Simulation summary

Calculations on MgCu2GeTe4 in Amm2 with SevenNet-l3i5 (machine-learned potential) yield a ΔE_f of -0.25 eV/atom.
Calculations on CoNb2O6 in P42/mnm with HSE06 hybrid DFT yield a ΔE_f of -2.51 eV/atom.
Calculations on WSn2S5Se in Cm with TM (remark: doubtful: it includes the strain energy of another functional's geometry) yield a ΔE_f of -0.47 eV/atom.
Calculations on BaHfPb2O6 in P4mm with r2SCAN meta-GGA yield a ΔE_f of -2.37 eV/atom.
Calculations on AgAl2Se4 in P-42m with rMS-RPBEl yield a ΔE_f of -0.56 eV/atom.
With DFT (PBEsol), we obtain for W2Mo2Ni in P1 (remark: doubtful: it relaxed to a cell whose proportions differ from the given one's by over 8%) a ΔE_f of 0.18 eV/atom.
Calculations on ordered In0.75Ga0.25S in P3m1 with r2SCAN+D4 yield a ΔE_f of -0.74 eV/atom.
Calculations on MgGeTe2 in P4/mmm with WC (remark: doubtful: it includes the strain energy of another functional's geometry) yield a ΔE_f of -0.47 eV/atom.
Calculations on NaMg4PAs2 in P4/mmm with MACE-MPA-0 (machine-learned potential) yield a ΔE_f of -0.55 eV/atom.
With rev-vdW-DF2, we obtain for Mn2SSe2 in R-3m a ΔE_f of -0.47 eV/atom.
Calculations on Ni2ZrSnO6 in R3 (ferromagnetic) with optB88-vdW (remark: doubtful: it includes the strain energy of another functional's geometry) yield a ΔE_f of -1.97 eV/atom.
With PET-OMAD-S (machine-learned potential), we obtain for In2B2N3As in R3m a ΔE_f of 0.03 eV/atom.
With HSE06 hybrid DFT, we obtain for Nb11Mo in Cmmm a ΔE_f of -0.02 eV/atom.
With DFT (PBEsol), we obtain for Hf3TaC2N2 in R-3m a ΔE_f of -1.46 eV/atom.
Calculations on Fe7Ni5 in Pmm2 with r2SCAN meta-GGA (remark: doubtful: it includes the strain energy of another functional's geometry) yield a ΔE_f of -0.01 eV/atom.
Calculations on Sc7Ge2Te2 in Imm2 with PET-MAD-S 1.6 (machine-learned potential) yield a ΔE_f of -0.93 eV/atom.
With HSE06 hybrid DFT, we obtain for RbLi2SbCl6 in R-3 (remark: doubtful: it includes the strain energy of another functional's geometry) a ΔE_f of -1.54 eV/atom.
Calculations on BaBiSe3 in P-1 with MACE-MPA-0 (machine-learned potential) yield a ΔE_f of -0.90 eV/atom.
Calculations on SnCo2SeS2 in C2/m with vdW-DF2 (remark: doubtful: it includes the strain energy of another functional's geometry) yield a ΔE_f of -0.21 eV/atom.
With PBEsol+D3, we obtain for C12H14N4O6Cd in P-1 (remark: doubtful: it includes the strain energy of another functional's geometry) a ΔE_f of -0.49 eV/atom.
With DFT (PBEsol), we obtain for La2InO2 in I4/mmm a ΔE_f of -2.47 eV/atom.
With PET-OMat-S (machine-learned potential), we obtain for MnFeCoNi in Pmmm a ΔE_f of 0.03 eV/atom.
With MACE-MPA-0 (machine-learned potential), we obtain for Fe2Te in Cmcm (remark: doubtful: it includes the strain energy of another functional's geometry) a ΔE_f of 0.00 eV/atom.
Calculations on ScAuV2O7 in C2 with r2SCAN-L yield a ΔE_f of -2.42 eV/atom.
With r2SCAN meta-GGA, we obtain for MgNi2TaO6 in R3 a ΔE_f of -2.21 eV/atom.
Calculations on Ti3Rh2Cu2Al in Pmm2 with DFT (PBEsol) yield a ΔE_f of -0.38 eV/atom.
Calculations on Pt2Cu3Au3 in P2/m (P2/m site ordering, fraction of unlike pairs = 67%) with r2SCAN meta-GGA yield a ΔE_f of -0.09 eV/atom.
With DFT (PBEsol), we obtain for Mg2BO3F in R-3c a ΔE_f of -2.82 eV/atom.
Calculations on Mg2HgZn2S5 in I-4m2 with DFT (PBEsol) yield a ΔE_f of -0.91 eV/atom.
Calculations on Mg5Ag6Cd in Immm with r2SCAN meta-GGA yield a ΔE_f of -0.19 eV/atom.
With r2SCAN+rVV10, we obtain for Pt2VMo2Se10 in P-3m1 (remark: doubtful: it includes the strain energy of another functional's geometry) a ΔE_f of -0.47 eV/atom.
With PET-OMAD-S (machine-learned potential), we obtain for Zn6S5Se in R3m a ΔE_f of -0.80 eV/atom.